{"formula": "Pca2_1 ZrO₂ (110) slab in vacuum (8 cation layers)", "case": "polar axis c, with 3 H2O taken up on each face per 37 Å² cell", "xc": "r2SCAN+rVV10", "remark": "not checked against measurements; sensitive to the arrangement of H; the k-mesh can miss a band edge", "IP (average of both sides) [eV]": 5.91, "electron affinity averaged over both surfaces [eV]": 1.38, "calculated band gap Eg (counting any surface states) [eV]": 4.53}